Simulation summary

According to SevenNet-0 (machine-learned potential), CaIn₂SnO₆ (space group R-3, No. 148) has a shear modulus (Hill average) of 47.33 GPa, a Young's modulus (Hill average) of 121.2 GPa, an elastic constant C11 of 223.8 GPa, an elastic constant C12 of 94.62 GPa, an elastic constant C13 of 41.69 GPa and an elastic constant C33 of 106.0 GPa.

According to PET-OMAD-S (machine-learned potential), CdAl2Te4 (space group P-42m) (on the lattice of ZnAl2Te4) has a shear modulus (Hill average) of 17.84 GPa, a Young's modulus (Hill average) of 46.93 GPa, an elastic constant C11 of 62.14 GPa, an elastic constant C12 of 42.76 GPa, an elastic constant C13 of 31.97 GPa and an elastic constant C33 of 49.99 GPa.

At the SevenNet-0 (machine-learned potential) level, AuSnP (space group C2, No. 5) (remark: doubtful: it relaxed to a cell whose proportions differ from the given one's by over 8%) shows a shear modulus (Hill average) of 10.34 GPa, a Young's modulus (Hill average) of 28.85 GPa, a Poisson's ratio (Hill average) of 0.395, a longitudinal speed of sound in a polycrystal of 2.809 km/s, a transverse speed of sound in a polycrystal of 1.173 km/s and an elastic Debye temperature of 134.2 K.

According to r²SCAN, CaB₂Se₄ (space group Cccm, No. 66) has a shear modulus (Hill average) of 28.79 GPa, a Young's modulus (Hill average) of 71.14 GPa, a Poisson's ratio (Hill average) of 0.235, a longitudinal speed of sound in a polycrystal of 4.432 km/s and a transverse speed of sound in a polycrystal of 2.607 km/s.

According to MACE-MPA-0 (machine-learned potential), ScNb₄ (space group C2/m, No. 12) has a shear modulus (Hill average) of 16.04 GPa, a Young's modulus (Hill average) of 46.12 GPa, a Poisson's ratio (Hill average) of 0.438, a longitudinal speed of sound in a polycrystal of 4.444 km/s, a transverse speed of sound in a polycrystal of 1.479 km/s and an elastic Debye temperature of 188.2 K.

At the optB86b-vdW level, cubic antiperovskite Sr₃SnO shows a shear modulus (Hill average) of 39.06 GPa, a Young's modulus (Hill average) of 92.46 GPa, an elastic constant C11 of 97.38 GPa, an elastic constant C12 of 24.37 GPa, an elastic constant C44 of 40.86 GPa and a Poisson's ratio (Hill average) of 0.184.

At the MACE-MPA-0 (machine-learned potential) level, Cd₂Be₃Se₅ (space group I-4m2, No. 119) shows a shear modulus (Hill average) of 26.95 GPa, a Young's modulus (Hill average) of 70.42 GPa, an elastic constant C11 of 101.0 GPa, an elastic constant C12 of 25.17 GPa, an elastic constant C13 of 49.25 GPa and an elastic constant C33 of 101.3 GPa.

At the SevenNet-l3i5 (machine-learned potential) level, AlMo₅ (space group Cmmm, No. 65) shows a shear modulus (Hill average) of 42.24 GPa, a Young's modulus (Hill average) of 119.1 GPa, a Poisson's ratio (Hill average) of 0.410, a longitudinal speed of sound in a polycrystal of 5.574 km/s, a transverse speed of sound in a polycrystal of 2.176 km/s and an elastic Debye temperature of 293.2 K.

According to r²SCAN, Mg₂Sn₃O₈ (space group C2/m, No. 12) has a shear modulus (Hill average) of 55.41 GPa, a Young's modulus (Hill average) of 145.3 GPa, a Poisson's ratio (Hill average) of 0.311, a longitudinal speed of sound in a polycrystal of 6.079 km/s and a transverse speed of sound in a polycrystal of 3.182 km/s.

At the PET-OMat-S (machine-learned potential) level, Ca2Zn6SiGe (space group Amm2) shows a shear modulus (Hill average) of 37.11 GPa, a Young's modulus (Hill average) of 92.37 GPa, a Poisson's ratio (Hill average) of 0.245, a longitudinal speed of sound in a polycrystal of 4.660 km/s, a transverse speed of sound in a polycrystal of 2.709 km/s and an elastic Debye temperature of 336.4 K.

According to MACE-MPA-0 (machine-learned potential), YIr2GeP (space group I4mm) has a shear modulus (Hill average) of 65.51 GPa, a Young's modulus (Hill average) of 173.6 GPa, an elastic constant C11 of 293.7 GPa, an elastic constant C12 of 107.5 GPa, an elastic constant C13 of 111.5 GPa and an elastic constant C33 of 243.8 GPa.

At the PET-OMat-S (machine-learned potential) level, ZrRu₇ (space group Fm-3m, No. 225) shows a shear modulus (Hill average) of 117.4 GPa, a Young's modulus (Hill average) of 306.4 GPa, an elastic constant C11 of 357.7 GPa, an elastic constant C12 of 213.9 GPa, an elastic constant C44 of 163.0 GPa and a Poisson's ratio (Hill average) of 0.305.

According to PET-OMat-S (machine-learned potential), In₂Al₄N₃P₃ (space group P3m1, No. 156) has a shear modulus (Hill average) of 40.92 GPa, a Young's modulus (Hill average) of 107.5 GPa, an elastic constant C11 of 142.6 GPa, an elastic constant C12 of 61.48 GPa, an elastic constant C13 of 65.17 GPa and an elastic constant C33 of 205.0 GPa.

At the SevenNet-0 (machine-learned potential) level, InGa4Al2As7 (space group R3m) shows a shear modulus (Hill average) of 25.14 GPa, a Young's modulus (Hill average) of 65.78 GPa, an elastic constant C11 of 95.12 GPa, an elastic constant C12 of 40.51 GPa, an elastic constant C13 of 35.27 GPa and an elastic constant C33 of 101.7 GPa.

At the r²SCAN+rVV10 level, VTe2 (space group Pa-3) shows a shear modulus (Hill average) of 44.51 GPa, a Young's modulus (Hill average) of 107.7 GPa, a largest spin moment on one atom of 2.687 μB, an energy relative to the octahedral (1T) structure of -109.5 meV/atom, a Poisson's ratio (Hill average) of 0.210 and a longitudinal speed of sound in a polycrystal of 4.284 km/s.

According to PET-OMat-S (machine-learned potential), Ta₂NbGa₂ (space group P4/mbm, No. 127) has a shear modulus (Hill average) of 102.2 GPa, a Young's modulus (Hill average) of 257.2 GPa, an elastic constant C11 of 290.1 GPa, an elastic constant C12 of 135.7 GPa, an elastic constant C13 of 115.0 GPa and an elastic constant C33 of 283.6 GPa.